Simulation summary

DD-RSH-CAM gives interstitial Ni in gamma-InSe (R3m) a closest nickel–selenium distance, charge state +2 of 2.68 angstrom and a closest nickel–selenium distance, charge state +1 of 2.53 angstrom.